Simulation summary

| Compound | System | Theory | Remark | Result |
|---|---|---|---|---|
| hydroxylated monoclinic HfO2(-111), with 2.3 terminal OH and 2.3 bridging OH per nm² | surface Hf atom (bonded to 5 O, and to O of the adsorbate; 1.5 Å below the adsorbate-free surface's top heavy atom) beside intact adsorbed butanal, coverage 0.76 per nm² | HSE06 ΔSCF on r2SCAN+rVV10 geometries | its lab check passed, but had no case like this; its calibration, in a metal, may not carry over; a bond of the surface opens; less sure for a transition metal in a compound | Hf 4f7/2 XPS binding energy referred to the vacuum level of the surface before adsorption and calibrated to a single measured peak 21.18 eV |
| Si0.5Ge0.5(100)-(2×1), with one H on each dimer atom | Hf atom (bonded to 4 Cl and H) of intact adsorbed HfCl4, coverage 0.82 per nm² | PBEsol ΔSCF on r2SCAN+rVV10 geometries | its lab check passed, but had no case like this; one random arrangement of the alloy; its calibration, in a metal, may not carry over; less sure, as electrons probably drifted into a level that the hole pulls down; less sure for a transition metal in a compound | Hf 4f7/2 XPS binding energy referred to the vacuum level of the surface before adsorption and calibrated to a single measured peak 21.91 eV |
| O(2×1)/Mo(110) with threefold-hollow adsorption at θ_O = 0.5 | Hf atom (in C9H17HfN2; bonded to 2 N and 5 C, and to 2 O of the surface) of reacted HfCp(NMe2)3 (split into C9H17HfN2 (on Mo and O) and C2H6N (on Mo)), surface coverage 0.89 nm⁻² | r2SCAN ΔSCF on r2SCAN+rVV10 geometries | its lab check passed, but had no case like this; its calibration, in a metal, may not carry over; other products may be lower; less sure for a transition metal in a compound | Hf 4f7/2 core-level binding energy (CLBE, Fermi-level reference, aligned to one measured peak) 16.01 eV |
| β-Si3N4(0001) surface with 6.0 NH2 and 6.0 NH groups per nm² | Hf atom (in C4H14HfN3; bonded to 3 N, and to 2 N of the surface) of the adsorbed product of the step N-Hf(NMe2)3* + NH3 → N-Hf(NH2)(NMe2)2* + HNMe2 (earlier: Hf(NMe2)4 binds at N-H and loses NMe2 as HNMe2), surface coverage 0.67 nm⁻² | r2SCAN ΔSCF on r2SCAN+rVV10 geometries | its lab check passed, but had no case like this; its calibration, in a metal, may not carry over; the product may have lower forms; less sure for a transition metal in a compound | Hf 4f7/2 XPS binding energy referred to the vacuum level of the surface before adsorption and calibrated to a single measured peak 19.08 eV |
| α-cristobalite SiO2(101) surface with 4.9 single silanol groups per nm² | Hf atom (in C5H7HfO2; bonded to 2 O and 5 C, and to O of the surface) of the adsorbed product of the step O-Hf(C5H5)(NMe2)(OH)* + H2O → O-Hf(C5H5)(OH)2* + HNMe2 (earlier: HfCp(NMe2)3 binds at O-H and loses NMe2 as HNMe2, then H2O replaces the grafted group's NMe2 with OH, releasing HNMe2), surface coverage 0.61 nm⁻² | PBEsol ΔSCF on r2SCAN+rVV10 geometries | its lab check passed, but had no case like this; its calibration, in a metal, may not carry over; the product may have lower forms; less sure for a transition metal in a compound | Hf 4f7/2 XPS binding energy referred to the vacuum level of the surface before adsorption and calibrated to a single measured peak 22.07 eV |
| (0001) face of ruthenium with 25% of its hcp hollows filled by oxygen in a 2×2 superstructure | Hf atom (bonded to H and 12 C) of intact adsorbed HfCp2Me2, surface coverage 0.99 nm⁻² | PBEsol ΔSCF on r2SCAN+rVV10 geometries | its lab check passed, but had no case like this; its calibration, in a metal, may not carry over; at best metastable, as a reacted form is lower; less sure for a transition metal in a compound | Hf 4f7/2 core-level binding energy (CLBE, Fermi-level reference, aligned to one measured peak) 15.66 eV |
| clean (10-10) surface of GaN | Hf atom (in Cl3Hf; bonded to 3 Cl, and to 2 N and Ga of the surface) of the adsorbed product of the step HfCl4 → HfCl3* + Cl*, surface coverage 1.01 nm⁻² | HSE06 ΔSCF on r2SCAN+rVV10 geometries | its lab check passed, but had no case like this; its calibration, in a metal, may not carry over; the product may have lower forms; less sure, as electrons probably drifted into a level that the hole pulls down; less sure for a transition metal in a compound | Hf 4f7/2 XPS binding energy referred to the vacuum level of the surface before adsorption and calibrated to a single measured peak 22.06 eV |
| surface-hydroxylated (0001) α-Al2O3 (areal density of bridging OH = 15.3 nm⁻²) | Hf atom (bonded to 4 O, and to O of the surface) of intact adsorbed Hf(OiPr)4, surface coverage 0.73 nm⁻² | PBEsol ΔSCF on r2SCAN+rVV10 geometries | its lab check passed, but had no case like this; its calibration, in a metal, may not carry over; less sure for a transition metal in a compound | Hf 4f7/2 XPS binding energy referred to the vacuum level of the surface before adsorption and calibrated to a single measured peak 20.41 eV |